formula & space group & theory & result \\
\hline
PuAgCs$_2$Br$_6$ & P-3m1, #164 & r2SCAN+rVV10 & nearest neighbours (Pu–Br) 2.86 Å; nearest neighbours (Ag–Br) 2.87 Å; nearest neighbours (Cs–Br) 3.89 Å \\
Bi$_4$Ag$_2$Sr$_3$ & C2/m, #12 & r2SCAN+rVV10 & nearest neighbours (Ag–Bi) 2.90 Å; nearest neighbours (Sr–Ag) 3.30 Å; nearest neighbours (Sr–Bi) 3.41 Å \\
PdCs$_4$P$_2$Se$_8$ & P2$_1$/c, #14 & r2SCAN+rVV10 & nearest neighbours (P–Se) 2.16 Å; nearest neighbours (Pd–Se) 2.46 Å; nearest neighbours (Cs–Pd) 3.51 Å; nearest neighbours (Cs–Se) 3.59 Å \\
RbNa2Cd2F7 & I4/mmm & r²SCAN & nearest neighbours (Cd–F) 2.17 Å; nearest neighbours (Na–F) 2.25 Å; nearest neighbours (Rb–F) 3.16 Å \\
PtRh$_2$Ta$_2$ & C2/m, #12 & r²SCAN & nearest neighbours (Ta–Pt) 2.71 Å; nearest neighbours (Ta–Rh) 2.73 Å \\
Zn$_3$Cu$_3$Ni$_5$ & P1, #1 & r²SCAN & nearest neighbours (Cu–Zn) 2.47 Å; nearest neighbours (Ni–Ni) 2.47 Å; nearest neighbours (Ni–Zn) 2.47 Å; nearest neighbours (Ni–Cu) 2.49 Å \\
PaTl$_2$CsBr$_8$ & P2/m, #10 & r2SCAN+rVV10 & nearest neighbours (Pa–Br) 2.68 Å; nearest neighbours (Tl–Br) 3.04 Å; nearest neighbours (Cs–Br) 3.69 Å \\
SnAuGeAs & R3m, #160 & r2SCAN+rVV10 & nearest neighbours (Au–Ge) 2.45 Å; nearest neighbours (Ge–As) 2.50 Å; nearest neighbours (Au–Sn) 2.68 Å \\
Al$_2$GaSc$_8$ & Immm, #71 & r²SCAN & nearest neighbours (Sc–Al) 2.90 Å; nearest neighbours (Sc–Ga) 2.98 Å; nearest neighbours (Sc–Sc) 2.99 Å \\
AlPtIrTi & I-4m2, #119 & r²SCAN & nearest neighbours (Ir–Al) 2.70 Å; nearest neighbours (Ti–Ir) 2.70 Å; nearest neighbours (Ti–Pt) 2.70 Å \\
AlPt$_2$Sc$_2$ & C2/c, #15 & r²SCAN & nearest neighbours (Pt–Al) 2.51 Å; nearest neighbours (Sc–Pt) 2.75 Å \\
La2Rh4GaSn3 & P-4m2 & r²SCAN & nearest neighbours (Rh–Sn) 2.59 Å; nearest neighbours (Rh–Ga) 2.60 Å; nearest neighbours (La–Rh) 3.41 Å \\
Ce$_3$Rb$_3$GeS$_8$ & R-3m, #166 & r2SCAN+rVV10 & nearest neighbours (Ge–S) 2.74 Å; nearest neighbours (Ce–S) 2.75 Å; nearest neighbours (Rb–S) 3.30 Å \\
Co$_4$YGe & Cmmm, #65 & r²SCAN & nearest neighbours (Co–Co) 2.41 Å; nearest neighbours (Co–Ge) 2.54 Å; nearest neighbours (Y–Co) 2.80 Å \\
GaCu$_4$Pt$_5$ & P4/mmm, #123 & r²SCAN & nearest neighbours (Pt–Cu) 2.62 Å; nearest neighbours (Pt–Ga) 2.63 Å \\
SnAlAgSc & Pmmm, #47 & r²SCAN & nearest neighbours (Ag–Al) 2.98 Å; nearest neighbours (Sc–Sn) 2.98 Å \\